{"compound": "acac adlayer on Al/Rh-terminated RhAl(110)", "system": "1.01 nm² cell, acac: acetylacetonate", "method": "RPBE//rev-vdW-DF2", "remark": "not checked against measurements", "average formation energy per adsorbate at a coverage of 1.0 nm⁻², relative to gas-phase CH4, H2O and H2 [eV]": 6.10, "average formation energy per adsorbate at a coverage of 2.0 nm⁻², relative to gas-phase CH4, H2O and H2 [eV]": 6.39, "average formation energy per adsorbate at a coverage of 3.0 nm⁻², relative to gas-phase CH4, H2O and H2 [eV]": 6.39, "average formation energy per adsorbate at a coverage of 4.0 nm⁻², relative to gas-phase CH4, H2O and H2 [eV]": 6.79}
{"compound": "amorphous In-Ga oxide (In:Ga = 1:5)", "system": "60 Ga atoms, defect-free, quenched sample 1", "method": "r2SCAN", "remark": "such values missed their lab check; a learned potential made the glass", "absolute gallium-71 quadrupolar coupling C_Q averaged over all gallium atoms [MHz]": 16.3, "average absolute nuclear quadrupole coupling constant (C_Q) of ⁷¹Ga for the 31 sites with 4-fold oxygen coordination [MHz]": 16.6, "average absolute nuclear quadrupole coupling constant (C_Q) of ⁷¹Ga for the 25 sites with 5-fold oxygen coordination [MHz]": 16.6, "average absolute nuclear quadrupole coupling constant (C_Q) of ⁷¹Ga for the 4 sites with 6-fold oxygen coordination [MHz]": 11.3}
{"compound": "β-Ga2O3", "system": "V(Ga) defect, gallium site having 4 oxygen neighbours, mean distance 1.84 Å, excess of spin-up over spin-down worth 2 μB at charge -1 and 1 μB at charge -2, charge -1 relaxed to a metastable form", "method": "HSE06", "remark": "one charge is never the lowest (negative U); such values missed their lab check", "emission FWHM at 0 K for electron capture in charge state -1 [eV]": 0.59}
{"compound": "model native oxide of Cu: Cu2O(100), bridging OH coverage 5.6 per nm²", "system": "HfI4 adsorbed, surface cell area 1.43 nm²", "method": "optB88-vdW//r2SCAN+rVV10", "remark": "not checked against measurements; includes a rearrangement of the surface", "molecular adsorption energy, E(surface + molecule) − E(surface) − E(molecule) [eV]": -1.76}
{"compound": "amorphous Ga-Zn oxide (Ga:Zn = 1:5)", "system": "Ga atom (bonded to 4 O; 2.46 Å from the defect) at interstitial H (charge -1; as a hydroxyl; nearest metals Zn at 2.3 Å, Zn at 2.4 Å, Ga at 2.5 Å, Zn at 2.5 Å and Zn at 2.6 Å)", "method": "r2SCAN", "remark": "not checked against measurements; a learned potential made the glass; it may ionize in a larger cell; metals trap two of the electrons, and in HSE06 such forms are almost never as stable as charge +1; includes a lasting rearrangement of the glass; without the cell's charged background, about 0.2 eV higher per unit of positive charge; with the core hole its sign may differ", "initial-state chemical shift of the Ga 1s binding energy from its mean in the defect-free film [eV]": 0.45, "Ga 1s binding energy shift in the initial-state approximation, relative to the same atom without the defect [eV]": 0.47}
{"compound": "O3 adsorbed on 4H-SiC(0001), with one H on each top Si atom", "system": "coverage 1.02 per nm², reacted: split into OH (with H from the surface, on Si) and O2H (with H from the surface, on Si), 1 O-O bond opened", "method": "RPBE-D3//r2SCAN+rVV10", "remark": "not checked against measurements; other products may be lower", "energy change on reactive adsorption of the gas-phase molecule (negative if exothermic) [eV]": -6.64}
{"compound": "amorphous InGaZnO4 of low density (4.75 g/cm³)", "system": "In atom (neighbours O at 2.13, 2.14, 2.17 and 2.33 Å; H at 1.74 Å; nearest metal Zn at 2.87 Å; 1.74 Å from the defect) at interstitial H (charge -1; as H on metal; nearest metals In at 1.7 Å, In at 3.0 Å, Ga at 3.2 Å, In at 3.3 Å and Zn at 3.6 Å)", "method": "LAK on r2SCAN geometries", "remark": "such values missed their lab check, which had only other elements; a learned potential made the glass; usually not the lowest form at this charge", "¹¹⁵In C_Q [MHz]": -344, "EFG asymmetry parameter η": 0.45}
{"compound": "acid-assisted (H3O⁺) Si–N bond breaking by H2O at SiF2-NH in the Si3N4 model ring SiF2NH(SiH2NH)2 in aqueous medium", "system": "3 additional explicit waters, etchant concentration 1 mol/L, associative mechanism, alternative to the lowest-energy path located", "method": "PBE0-D3(BJ)/SMD//B3LYP-D4", "remark": "this method missed its lab check; rough, as a constrained structure stands in for a saddle; ωB97M-V's Si-N barriers are far below those from measured etch rates", "Gibbs free energy barrier at 25 °C (largest rise from the reactants or any preceding minimum) [kJ mol⁻¹]": 63.9}